Calculated properties

Sr2AlAsO6 (Fm-3m) / DFT (PBEsol) / lowest ω_opt(Γ) (< 0 if imaginary) 94.43 cm^-1 / average ε∞ 4.189 / mean long-wavelength refractive index 2.047 / birefringence (ne − no) 0.000
PbSSeSn (P2/m, #10), -1.5% uniaxial strain along [100] / DFT (PBEsol) / lowest ω_opt(Γ) (< 0 if imaginary) -45.74 cm^-1
Ba2YZrO6 (C2/m), -1.2% biaxial strain in the (001) plane / MACE-MPA-0 (machine-learned potential) (remark: without LO-TO splitting) / highest-frequency Γ mode without LO–TO splitting 673 cm^-1
AsGaO4 (Cmmm, #65) / r2SCAN meta-GGA / Debye temperature from elastic constants 710.2 K
AgInSn (I4mm, #107) / r2SCAN meta-GGA / atomic volume 22.9 Å³ per atom
CuRh2W (Pmmm, #47) / PBEsol+DMFT / largest paramagnetic-state d-shell local moment at long times 0.037 Bohr magnetons / maximum instantaneous local moment of a d shell 1.243 Bohr magnetons / quasiparticle mass renormalization 1.065
KSSeY (R3m, #160) / DFT (PBEsol) (remark: without LO-TO splitting) / highest-frequency Γ mode without LO–TO splitting 255 cm^-1
MgO6SnTiZn (R3, #146) / DFT (PBEsol) / average ε∞ 4.888 / mean long-wavelength refractive index 2.211 / birefringence (ne − no) -0.215
AlCuY2 (Fm-3m, #225) / HSE06 hybrid DFT (remark: doubtful: it includes the strain energy of another functional's geometry) / formation energy from the elements -0.38 eV per atom
Ba3Sr5Pb16 (Pm) / PET-MAD-S 1.6 (machine-learned potential) / atomic volume 35.4 Å³ per atom
Cs2AgAuTe2 (P-6m2) / r2SCAN meta-GGA / formation energy from the elements -0.79 eV per atom
N2VZr (P-6, #174) / DFT (PBEsol) / density of electronic states g(E) within roughly 0.4 eV on either side of the Fermi level 0.466 states/eV per atom / G_VRH 125.1 GPa / polycrystalline Young's modulus (Hill) 322.6 GPa / single-crystal elastic constant C11 418.6 GPa / single-crystal elastic constant C12 203.7 GPa / single-crystal elastic constant C13 134.5 GPa
BCa2Co2Si (C2/m, #12) / N12 / atomic volume 17.2 Å³ per atom
RbSbZn (P63/mmc, #194) / PET-MAD-S 1.6 (machine-learned potential) / single-crystal elastic constant C44 12.89 GPa / Hill-averaged Poisson ratio 0.205 / longitudinal wave speed cL in a polycrystal 3.440 km s⁻¹ / polycrystalline transverse sound velocity 2.096 km s⁻¹ / Debye temperature from elastic constants 214.1 K
IrNaTe2 (P-3m1, #164) / rSCAN / CBM effective mass 0.26 m₀
ordered Zr0.75Hf0.25Al2 (P3m1, #156) / r2SCAN meta-GGA / atomic volume 17.5 Å³ per atom
CaSe3Sn2 (P-3m1, #164) / DFT (PBEsol) (remark: without LO-TO splitting) / highest-frequency Γ mode without LO–TO splitting 207 cm^-1
Mg2ScAg (F-43m) / DFT (PBEsol) / density of electronic states g(E) within roughly 0.2 eV on either side of the Fermi level 0.604 states/eV per atom / ⟨vF⟩ 4.015 10⁵ m/s / G_VRH 31.02 GPa / polycrystalline Young's modulus (Hill) 79.69 GPa / single-crystal elastic constant C11 78.68 GPa / single-crystal elastic constant C12 53.14 GPa
BN (P63/mmc, #194), started as NiAs type / r2SCAN+rVV10 / E − E(P63/mmc) 1886 meV atom⁻¹
ordered Sn0.375Ge0.625 (P-43m, #215) / DFT (PBEsol) / density of electronic states g(E) within roughly 0.2 eV on either side of the Fermi level 0.080 states/eV per atom
D022 Ni3V, +1.5% biaxial strain in the (001) plane / HSEsol (remark: without LO-TO splitting) / highest-frequency Γ mode without LO–TO splitting 279 cm^-1
V6IrGe (Pm-3) / SCAN / density of electronic states g(E) within roughly 0.2 eV on either side of the Fermi level 0.921 states/eV per atom
C3BrN (P21/m) / r2SCAN+D3(BJ) (remark: doubtful: it relaxed to a cell whose proportions differ from the given one's by over 8%) / CBM effective mass 1.01 m₀
Ag2Zr (I4/mmm, #139), on the lattice of YAg2 / DFT (PBEsol) (remark: without LO-TO splitting) / highest-frequency Γ mode without LO–TO splitting 153 cm^-1
η-AuSn4 (Ccce, #68), +1.6% uniaxial strain along [100], other dimensions held / r2SCAN+SOC (remark: doubtful) / strain-induced change in total energy 1.914 meV atom⁻¹
BiLiSr (P63/mmc, #194) / DFT-LDA / atomic volume 27.3 Å³ per atom
Sn3Se4TeS (Cm) / rVV10 / lowest ω_opt(Γ) (< 0 if imaginary) 45.26 cm^-1
Rb3NaCuI5 (Imm2) / DFT (PBEsol) / hole conductivity effective mass (directional harmonic mean) 1.009 m₀ / Γ-point frequency of the computational cell's topmost phonon branch 206.1 cm^-1
Rh2Ni4In2BC (I4/mmm) / r2SCAN meta-GGA / theoretical density 9.340 g/cm^3 / mean nearest-neighbor separation 2.105 Å / unit-cell parameter a 5.510 Å / lattice parameter c 8.116 Å / Rh-site bond length averaged over the 2 nearest neighbours 2.029 Å
AuCuTa (P-6m2, #187) / MACE-MPA-0 (machine-learned potential) / atomic volume 15.6 Å³ per atom
B2Ru3Sc (P6/mmm, #191) / r2SCAN+SOC / atomic volume 12.5 Å³ per atom
Sc3RuAg2 (P4/mmm), -1% uniaxial strain along [001] / PET-OMat-S (machine-learned potential) / atomic volume 19.0 Å³ per atom